{"formula": "Ge3Se4", "sg": "P-1", "xc": "DFT (r2SCAN)", "volumetric mass density [g cm⁻³]": 4.22, "decomposition energy ΔEd (compound minus competing phases) [meV/atom]": -6, "atomisation energy per atom [eV/atom]": 3.39}
{"formula": "scandium gallium arsenide (ScGa5As)", "sg": "Pc", "xc": "DFT (r2SCAN)", "volumetric mass density [g cm⁻³]": 5.62, "decomposition energy ΔEd (compound minus competing phases) [meV/atom]": 69, "atomisation energy per atom [eV/atom]": 3.40, "density of states at the Fermi level [per eV per atom]": 0.29}